We ran BLYP+D3 on Ge substituting for P in NaInP (C2/m) (1 in 12) (remark: doubtful: the k-points may have missed a band edge, or a crossing of bands) and found that its calculated widest gap in the density of states around EF is 0.364 eV and its calculated energy gap between occupied and unoccupied states is 0.000 eV.

We ran r²SCAN+rVV10 on a neutral Ga vacancy in Ga2In2PAs3 (Fmm2) (periodic cell with 32 atoms) and found that its calculated widest gap in the density of states around EF is 0.502 eV and its calculated energy gap between occupied and unoccupied states is 0.000 eV.

We ran DFT-HSE06 on S substituting for O (next to 2 Bi) in Bi6MoO12 (R-3) (1 in 24) (remark: doubtful: the cells may differ in a second way, such as a distortion that only some of them made, so their differences needn't come from the stated change) and found that its calculated widest gap in the density of states around EF is 3.011 eV and its calculated energy gap between occupied and unoccupied states is 3.011 eV.

When a neutral Ag vacancy in Ag3TaSSe3 (R3m) (32-atom cell) is calculated with DFT-PBEsol, the calculated widest gap in the density of states around EF is 1.605 eV and the calculated energy gap between occupied and unoccupied states is 0.000 eV.

We ran DFT-HSE06 on a substitutional Au impurity at the Zn site (site 2 of 2) in ZnHgCdS3 (Pmm2) (1 of 4 replaced) (remark: doubtful: the moment doesn't fit the electron count, so bands are partly filled on this k-mesh) and found that its calculated widest gap in the density of states around EF is 0.746 eV, its calculated energy gap between occupied and unoccupied states is 0.000 eV, its net spin magnetic moment per cell is 0.500 Bohr magnetons and its largest single-site spin moment (m_max) is 0.158 Bohr magnetons.

We ran DFT-HSE06 on CdFr2Te2 (Ibam) and found that its calculated widest gap in the density of states around EF is 2.365 eV and its calculated energy gap between occupied and unoccupied states is 2.365 eV.

When ZnBaO2 (Cmcm) is calculated with HISS, the calculated widest gap in the density of states around EF is 4.733 eV and the calculated energy gap between occupied and unoccupied states is 4.733 eV.

When a substitutional Ga impurity at the B site in AlIn2BSb4 (Pmm2) (1 of 4 replaced) is calculated with LC-ωPBE+SOC, the calculated widest gap in the density of states around EF is 4.455 eV and the calculated energy gap between occupied and unoccupied states is 4.455 eV.

We ran DFT-PBEsol on VBaKF6 (P3m1) and found that its calculated widest gap in the density of states around EF is 4.290 eV and its calculated energy gap between occupied and unoccupied states is 0.097 eV.

When a substitutional Bi impurity at the As site (next to 3 Ag) in CuAgSr2As2 (P-6m2) (1 of 24 replaced) is calculated with HSE12, the calculated widest gap in the density of states around EF is 0.815 eV and the calculated energy gap between occupied and unoccupied states is 0.815 eV.

We ran HSE03 on the neutral I self-interstitial in AcNa2KI6 (R3) (periodic cell with 30 atoms) and found that its calculated widest gap in the density of states around EF is 3.805 eV, its calculated energy gap between occupied and unoccupied states is 0.281 eV, its net spin magnetic moment per cell is 1 Bohr magnetons and its largest single-site spin moment (m_max) is 0.401 Bohr magnetons.

We ran DFT-r2SCAN on Sn3GeO8 (Immm) and found that its calculated widest gap in the density of states around EF is 1.718 eV and its calculated energy gap between occupied and unoccupied states is 1.718 eV.

When ScYO3 (Pnma) is calculated with DFT-HSE06, the calculated widest gap in the density of states around EF is 6.369 eV and the calculated energy gap between occupied and unoccupied states is 6.369 eV. In experiments on ScYO3 (amorphous), the band gap is 6.0 eV (film).

When a substitutional N impurity at the O site in ordered Mg0.75Zn0.25O (P-43m) (1 of 16 replaced) is calculated with DFT-HSE06, the calculated widest gap in the density of states around EF is 1.980 eV, the calculated energy gap between occupied and unoccupied states is 1.251 eV, the net spin magnetic moment per cell is 1 Bohr magnetons and the largest single-site spin moment (m_max) is 0.558 Bohr magnetons.

When a neutral Al vacancy in AlSc2YO6 (R3) (periodic cell with 40 atoms) is calculated with HISS, the calculated widest gap in the density of states around EF is 3.717 eV, the calculated energy gap between occupied and unoccupied states is 2.480 eV, the net spin magnetic moment per cell is 3 Bohr magnetons and the largest single-site spin moment (m_max) is 0.825 Bohr magnetons.

We ran WC on CdCu2SiS4 (Pmn21) and found that its calculated widest gap in the density of states around EF is 0.975 eV and its calculated energy gap between occupied and unoccupied states is 0.975 eV. As measured, it has a band gap of 2.45 eV (wurtz-stannite, 300 K, indirect).

When a substitutional Hf impurity at the Sc site (site 2 of 3) in SnZnSc6N8 (P-42m) (1 of 12 replaced) is calculated with DFT-PBEsol, the calculated widest gap in the density of states around EF is 1.312 eV and the calculated energy gap between occupied and unoccupied states is 0.000 eV.

When γ-InSe (R3m) is calculated with r²SCAN+rVV10, the calculated widest gap in the density of states around EF is 0.837 eV and the calculated energy gap between occupied and unoccupied states is 0.837 eV. Experimentally, it has a band gap of 1.26 eV (γ, single crystal, 300 K, direct).

We ran DFT-HSE06 on a substitutional Bi impurity at the Cd site in CdCuAgSiSe4 (I-4) (1 of 4 replaced) and found that its calculated widest gap in the density of states around EF is 0.396 eV and its calculated energy gap between occupied and unoccupied states is 0.000 eV.

We ran DFT-HSE06 on a neutral Cl vacancy in AgLuCs2Cl6 (Fm-3m) (periodic cell with 40 atoms) and found that its calculated widest gap in the density of states around EF is 2.126 eV, its calculated energy gap between occupied and unoccupied states is 1.467 eV, its net spin magnetic moment per cell is 1 Bohr magnetons and its largest single-site spin moment (m_max) is 0.346 Bohr magnetons.

We ran DFT-HSE06 on a substitutional Ge impurity at the S site (3-fold site) in chalcostibite CuSbS2 (1 of 16 replaced) and found that its calculated widest gap in the density of states around EF is 0.374 eV and its calculated energy gap between occupied and unoccupied states is 0.079 eV. In experiments on CuSbS2 (Pnma), the optical gap is 1.5 eV (surface oxidised to antimony oxide, optical measurements).

We ran DD-RSH-CAM on Ge substituting for B in Mg3BN3 (P63/mmc) (1 in 8) (remark: doubtful: the run may have ended in a false, metastable or unconverged electronic or spin state) and found that its calculated widest gap in the density of states around EF is 0.869 eV, its calculated energy gap between occupied and unoccupied states is 0.000 eV, its net spin magnetic moment per cell is 0.500 Bohr magnetons and its largest single-site spin moment (m_max) is 0.140 Bohr magnetons.

When a neutral Cl vacancy in LuH2O2Cl (P21/m) (24-atom cell) is calculated with DD-PBE0, the calculated widest gap in the density of states around EF is 4.363 eV, the calculated energy gap between occupied and unoccupied states is 1.695 eV, the net spin magnetic moment per cell is 1 Bohr magnetons and the largest single-site spin moment (m_max) is 0.049 Bohr magnetons.

We ran DFT-HSE06 on CsB3H8 (Cmcm) and found that its calculated widest gap in the density of states around EF is 7.054 eV and its calculated energy gap between occupied and unoccupied states is 7.054 eV.